First-principles data

Formula; System; Theory; Remark; Energy of the bulk counterpart under the same strain above the strain-free bulk P21/c phase [meV per cation]
isolated slab with 8 metal-atom layers built from bulk P42/nmc HfO2 in the (112) orientation; planes indexed in a 3.6 × 3.6 × 5.2 Å lattice, strained by +3% along both in-plane axes, bare surfaces; PBEsol on r2SCAN+rVV10 geometries; not checked against measurements; 178.5
polar o-phase (Pca21) Hf0.5Zr0.5O2 (100) film with 6 layers of metal ions and vacuum on both sides; polar axis: c, cation order: alternating Hf/Zr planes, biaxial strain: +1.5%, adsorbates: none; r2SCAN+rVV10; not checked against measurements; 59.6
polar o-phase (Pca21) ZrO2 (111) film with 5 layers of metal ions and vacuum on both sides; polar direction c, strained +3% along both in-plane directions, no surface passivation; one-shot HSE06 on r2SCAN+rVV10 orbitals and geometries; not checked against measurements; 122.0